Within r2SCAN, AgB3F12 in R3c, rhombohedral is found to have an electron effective mass m* of 8.60 m_e. Within r2SCAN, Co2LaB6 in Immm, orthorhombic is found to have an elastic constant C44 of 192 GPa, an elastic constant C55 of 151 GPa and an elastic constant C66 of 172 GPa. Within HSE06, cadmium pyroborate (Cd2B2O5) in P-1, triclinic is found to have a calculated E_g of 4.36 eV. Within r2SCAN, Zn2AgRh in P4/mmm, tetragonal is found to have an average volume per atom of 14.4 Å^3/atom. Within r2SCAN+rVV10, Sc(NH3)(NH2)F2 in P21/c is found to have an energy above hull (E_hull) of 0.0 meV per atom, a cohesive energy per atom of 4.27 eV atom⁻¹ and a density of 2.18 g/cm3. Within r2SCAN, YbSi2O2N2 in P1, triclinic is found to have a m_e* (DOS) of 0.62 m_e, an effective DOS N_c (T = 300 K) of 1.2e+19 cm⁻³, a CB1–CB2 separation of 1.25 eV and an energy separation between the two highest valence bands of 0.01 eV. Within r2SCAN, Al8Mn4U in I4/mmm, tetragonal is found to have a Fermi-level density of states of 0.44 per eV per atom. TlBa2PaO6 in C2/m was studied in r2SCAN, where its m_e* (DOS) equals 3.2 m_e, its effective DOS N_c (T = 300 K) equals 1.4e+20 cm⁻³, its CB1–CB2 separation equals 0.44 eV, its hole effective mass equals 1.1 m_e, its valence band DOS mass equals 3.4 m_e and its effective DOS N_v (T = 300 K) equals 1.6e+20 cm⁻³.